| Crystal | Space group | Case | Functional | Remark | Result | observed |
|---|---|---|---|---|---|---|
| regular Al-Sn bond near the interface of amorphous Al2O3 on SnO(001) | - | 0.7 Å into the SnO from interface 1, total charge 0, reaction: Al-Sn + H2 → Al-H + H-Sn | HISS + transition-state theory with a kT/h prefactor | one path at one site in one model; the reactants have a lower arrangement; not checked against measurements | log10 of the zero-point-corrected forward rate per second (at 125 °C) -20.4; log10 of the zero-point-corrected forward rate per second (at 400 °C) -6.5 | - |
| the reaction Mo(CO)6* → Mo(CO)5* + CO* on Mo(111) | - | - | r2SCAN+rVV10//rev-vdW-DF2 | the same calculation in rev-vdW-DF2 missed its lab check | activation barrier from the adsorbed reactant 0.08 eV; energy of the transition state relative to the gas-phase reactant -4.92 eV | - |
| SiHMe3 adsorbed on amorphous SiO2 with 4.1 Si-CH3 per nm² | - | coverage 0.69 per nm², intact | HSE06-D3//r2SCAN+rVV10 | not checked against measurements; one small patch, and a learned potential made the glass | adsorption energy (negative if bound) -0.58 eV | - |
| gold (Au) | Fm-3m | free-standing (111) slab, 1.91 nm thick,, 8-layer slab | PBEsol on rescaled r2SCAN geometries | this method missed its lab check on elements' work functions | work function 5.29 eV | - |
| HZO (HfZrO4) | Pc | N_O-C_O associate, C1-symmetry defect of charge +1 at a 4-fold coordinated oxygen site, polar orthorhombic structure with alternating (001) layers of hafnium and zirconium | RPBE at r2SCAN's lattice | - | bond length C-N (at the defect) 1.325 Å | - |
| gas-phase reaction Mo(OEt)4 → Mo(OH)(OEt)3 + C2H4 | - | - | transition-state theory on ωB97M(2)//PBE0-D3(BJ) | not checked against measurements | log10 of the high-pressure rate constant in s⁻¹ (200 °C) -14.8; log10 of the high-pressure rate constant in s⁻¹ (300 °C) -9.8; log10 of the high-pressure rate constant in s⁻¹ (400 °C) -6.2 | - |
| copper (Cu) | Fm-3m | - | RPBE | - | cohesive energy 3.04 eV/atom | cohesive energy = 3.49 eV per atom (fcc) |
| melt-quenched amorphous InGaZnO4 (quench rate 3 K/ps) | - | Ga atom (neighbours O at 1.81, 1.91 and 1.96 Å; nearest metal Zn at 3.05 Å; 1.8 Å from the defect) with the most spin in its sphere at an O vacancy (charge +1; the missing O was bonded to 2 Ga and 1 Zn; nearest metals Ga at 1.8 Å, Zn at 2.0 Å, Ga at 2.6 Å, Ga at 3.0 Å and Zn at 3.5 Å) | r²SCAN | a learned potential made the glass; this form is never the stable one in HSE06 | net s spin on the atom (in its PAW sphere) 0.135 electrons; net p spin on the atom (in its PAW sphere) 0.115 electrons; net d spin on the atom (in its PAW sphere) 0.002 electrons | - |
| rutile TiO2 with 2 Gd for Ti and 1 O vacancy in 16 formula units | - | lowest arrangement found, stress-free, space group P1, the ideal rutile cell's axes a ≤ b | GGA-PBEsol | not checked against measurements; the rutile cell is partly reconstructed; the rutile cell can't hold a distortion that may lower it; undoped rutile TiO2 comes out much too soft; includes local shifts around the defects | mean polar displacement of Ti along a 0.055 Å; mean polar displacement of Ti along b 0.052 Å; mean polar displacement of Ti along c 0.037 Å | - |
| an O vacancy near the interface of amorphous Al2O3 on amorphous InGa3Zn2O8 | - | 4.9 Å into the amorphous InGa3Zn2O8 from interface 1, at a site bonded to 1 Ga + 1 In + 1 Zn | TASK | one site in one model; a metastable level in HSE06; the glass itself may hold the carrier; a lower structure may be missing; the same calculation in HSE06 missed its lab check | transition level above valence band of amorphous InGa3Zn2O8 (+2/+1) 2.07 eV | - |
| Pca2_1 HfO2 (001) slab in vacuum (6 cation layers) | - | polar axis c, with 1 × (O²⁻ added on the positive face and O²⁻ taken off on the negative face) per 26 Å² cell, faces named by its polarization as cut | one-shot HSE06 on r2SCAN+rVV10 orbitals and geometries | not checked against measurements; the film left that phase as it relaxed, and what it became depends on the search; the k-mesh can miss a band edge | ionisation energy (polarization's positive face) 8.19 eV; ionisation energy (polarization's negative face) 8.19 eV; electron affinity (polarization's positive face) 2.76 eV; electron affinity (polarization's negative face) 2.76 eV; calculated band gap (counting any surface states) 5.43 eV | - |
| Pca2₁ ZrO2 with 3.12% Sr on cation sites, compensated by vacancies on 1.56% of O sites | - | uniform cation-plane-crossing switching path through Pbcm (oxygen crosses), (111) film, ε_biax = +1%, one quasirandom Zr31SrO63 cell | HSE06 on r2SCAN+rVV10 geometries | - | calculated band gap (at the transition state) 4.88 eV | - |
| w-Al0.75Sc0.25N with Zn at 18.8% of the metal sites and charge-balancing vacancies at 6.25% of the N sites | - | fully relaxed, single Al27Sc12Zn9N45 SQS | LDA | not checked against measurements | lattice constant a 3.249 Å; lattice constant c 4.993 Å | - |
| bixbyite yttria | - | B_i, each chemical potential set to the energy per atom of the pure element | HSE | a lower state may be missing; not checked against measurements | formation energy with Fermi level in mid gap -0.45 eV; most stable charge with Fermi level in mid gap 3 e; formation energy with Fermi level at valence band top (charge +3) -8.93 eV; formation energy with Fermi level at valence band top (charge +1) -0.94 eV; formation energy with Fermi level at valence band top (charge 0) 3.68 eV; formation energy with Fermi level at valence band top (charge -1) 8.61 eV | - |
| Mo6NaSe8 | R-3 | r2SCAN-optimized geometry | LAK | - | product ρλ of resistivity and mean free path (constant mean free path, along a) 43.1 ×10⁻¹⁶ Ω m²; product ρλ of resistivity and mean free path (constant mean free path, along c) 68.1 ×10⁻¹⁶ Ω m²; product ρλ of resistivity and mean free path (constant mean free path, from the conductivity's mean over directions) 49.1 ×10⁻¹⁶ Ω m² | - |
| Be-doped, O-deficient tetragonal HfO2 (P42/nmc) with Be on 3.12% of cation sites and compensating vacancies on 1.56% of O sites | - | fully relaxed, single Hf31BeO63 SQS | r2SCAN+rVV10 | not checked against measurements; the tetragonal cell is distorted, and is tetragonal only on average; the cell is held, and may deform if free | mean optical permittivity 4.66 | - |
| loss of one Cl atom from adsorbed MoOCl4 to the surface, forming MoOCl3* and Cl*, on Si-terminated Mo3Si(110) | - | - | harmonic transition-state theory on RPBE//rev-vdW-DF2 | - | log10 of the forward rate constant in s⁻¹ (200 °C) 12.5; log10 of the forward rate constant in s⁻¹ (300 °C) 12.5; log10 of the forward rate constant in s⁻¹ (400 °C) 12.5; log10 of the backward rate constant in s⁻¹ (300 °C, per site at unit coverages) 10.6; log10 of the reaction probability per collision from the gas (300 °C) 0.0 | - |
| elementary step cyclo[CH(O)CH2CH2CHCHCH]* → 1,3-CHD* + O* over Ru(10-11) | - | chd: 1,3-cyclohexadiene | rev-vdW-DF2 | not checked against measurements | reaction energy (each species adsorbed separately) -0.98 eV | - |
| silicon-I | - | H_i-Ge_Si associate, total spin moment of 0 μB in the +1 charge state and 1 μB in the 0 charge state | r2SCAN + one-dimensional multiphonon theory with HSE06 coupling | one charge is never the lowest (negative U); from an extrapolated curve; other routes probably dominate; such values missed their lab check badly, and real capture can be far faster | direct multiphonon capture cross-section at 300 K (electron capture at charge +1) 1e-14 cm² | - |
| monoclinic (P21/c) Hf0.5Zr0.5O2 with uncompensated vacancies on 1.56% of the O sites | - | stress-free, one quasi-random Hf16Zr16O63 cell | GGA-PBEsol | not checked against measurements | mean static permittivity (at fixed strain) 19.4; mean optical permittivity 5.33; lowest principal static permittivity (at fixed strain) 15.8; middle principal static permittivity (at fixed strain) 20.1; highest principal static permittivity (at fixed strain) 22.4 | - |
| bare Ge(100) slab with p(2×2) dimer buckling | - | N atom (in C2H6N; bonded to 2 C, and to Ge of the surface) of the adsorbed product of the step SiMe3(NMe2) → SiMe3* + NMe2*, adsorbate coverage of 0.78 per nm² | PBEsol ΔSCF on r2SCAN+rVV10 geometries | not checked against measurements; the product may have lower forms | core-level N 1s binding-energy shift (relative to N bonded to 2 C and Si in gaseous SiMe3(NMe2)) -1.26 eV | - |
| diffusion of the Si self-interstitial along the Σ3 (111)[1-10] symmetric tilt grain boundary in fluorite NiSi2 | - | - | r²SCAN | not checked against measurements | migration barrier (along [1-10]) 1.05 eV; migration barrier (along [11-2]) 1.05 eV | - |
| structural model 2 of SiO2 on (001)-oriented Si | - | Si atom (bonded to 1 H at 1.60 Å and 3 Si at 2.33 to 2.34 Å; bonded to the added H; 8.1 Å into the Si from the interface) at interstitial H (charge +1; 7.3 Å into the Si from the interface) in a stack | HSE06 ΔSCF | atoms' shifts narrowly missed their lab check; one small model of the interface; the frozen core made Si's shifts 12% too large in test molecules | core-level Si 2p binding-energy shift (relative to the same atom without the defect) 1.15 eV | - |
| Pca2₁ ZrO2 with Sc on 3.12% and Nb on 3.12% of the cation sites | - | fully relaxed, single Zr30ScNbO64 SQS | GGA-PBEsol | - | mean static permittivity (at fixed strain) 26.8; static permittivity along the long axis a (at fixed strain) 23.1; static permittivity along b (at fixed strain) 29.4; static permittivity along the polar axis c (at fixed strain) 28.0 | - |
| O adatom on freestanding monolayer 1T-ZrS2 | - | - | HSE | a charge is only barely stable | most stable charge with Fermi level in mid gap 0.00 e; highest stable charge 2 e; lowest stable charge 0.00 e | - |
| single Ag atom on free-standing ML 1H-WSe2 with a pair of nearest-neighbour vacant Se columns | - | - | RPBE on r2SCAN+rVV10 geometries | the same calculation in r2SCAN+rVV10 missed its lab check | binding energy (at its deepest site, against the free atom, positive if bound) 1.48 eV; energy relative to the free atom (at the transition state for passing through) 1.00 eV; energy relative to an adatom on the pristine sheet (at its deepest site) -1.41 eV; energy relative to an adatom on the pristine sheet (at the transition state for passing through) 1.07 eV | - |
| amorphous In-Ga-Zn oxide (In:Ga:Zn = 2:1:2) | - | O atom (bonded to 1 In, 1 Ga and 2 Zn; 3.05 Å from the defect) at an O vacancy (charge 0; the missing O was bonded to 1 In, 1 Ga and 1 Zn; nearest metals Ga at 1.6 Å, Zn at 1.6 Å, In at 2.0 Å, In at 3.5 Å and Ga at 3.6 Å) | r²SCAN | such values missed their lab check; a learned potential made the glass | quadrupole coupling C_Q of ¹⁷O 2.72 MHz; field-gradient asymmetry η 0.66 | - |
| F-43m SiGe host with aluminum incorporated at 3.7% of the germanium lattice positions (8.7×10²⁰ cm⁻³) | - | non-SOC calculation, ordered alloy host at its undoped r2SCAN lattice constants, periodic neutral impurity array | r²SCAN | not checked against measurements | Fermi level below the valence band edge 0.317 eV; Fermi level below the conduction band edge 1.030 eV | - |
| amorphous In-Ga-Zn oxide (In:Ga:Zn = 2:3:1) | - | O atom (bonded to 2 In and 1 Ga; 3.14 Å from the defect) at an O vacancy holding two H (charge +2; as one H on metal and a hydroxyl; the missing O was bonded to 2 In, 1 Ga and 1 Zn; nearest metals Ga at 1.8 Å, In at 2.2 Å, Zn at 2.5 Å, In at 2.5 Å and In at 3.6 Å) | r²SCAN | not checked against measurements; a learned potential made the glass; without the cell's charged background, about 0.2 eV higher per unit of positive charge; with the core hole its sign may differ | initial-state O 1s binding-energy shift (relative to its element's mean in the defect-free film) 0.13 eV; initial-state O 1s binding-energy shift (relative to the same atom without the defect) 0.10 eV | - |
| an isolated pair of neutral Ca and V atoms | - | lowest electronic state found, head-on collision, by centre-of-mass energy | scalar-relativistic LDA | not checked against measurements | distance of closest approach (at 1 eV) 1.741 Å; distance of closest approach (at 3 eV) 1.617 Å; distance of closest approach (at 10 eV) 1.412 Å; distance of closest approach (at 30 eV) 1.189 Å; distance of closest approach (at 100 eV) 0.920 Å; distance of closest approach (at 300 eV) 0.701 Å | - |
| wurtzite AlN alloyed with Zn and Si at 16.7% and 16.7% of the cation sites, respectively | - | no applied stress, one SQS realization with cell contents Al32Zn8Si8N48, uniformly poled (one domain) | LDA | not checked against measurements | piezoelectric constant e33 1.33 C/m²; piezoelectric constant e31 -0.59 C/m²; piezoelectric constant e15 -0.36 C/m²; piezoelectric constant e31,f of a clamped film -0.97 C/m² | - |
| AlCTa2 | P63/mmc | W_i | r²SCAN | not checked against measurements | solution energy (against bulk W) 3.18 eV | - |